{"compound": "BuPO3H2 adsorbed on dried amorphous SiO2, with strained, exposed Si and 1.4 free OH per nm²", "system": "coverage 0.69 per nm², intact", "method": "HSE06-D3//r2SCAN+rVV10", "remark": "the same calculation in r2SCAN+rVV10 missed its lab check; one small patch, and a learned potential made the glass; the surface is metastable, as it has a lower form; at best metastable, as a reacted form is lower in r2SCAN+rVV10", "adsorbate binding energy Eb (more negative = stronger binding) [eV]": -2.48}